Within HSE, interstitial Cu (Cu<sub>i</sub>) in cubic diamond (C) (charge +1) (remark: from a small supercell, whose images affect the defect strongly) is found to have a copper–carbon distance for the 4 closest carbon neighbors of 1.72 Å, a force constant k of the Cu–C stretch (4 nearest C atoms) of 28.1 eV/Å², a 5th to 10th shortest Cu–C interatomic distance of 1.90 Å and a radial spring constant between copper and the 5th to 10th closest carbon atoms of 12.0 eV/Å².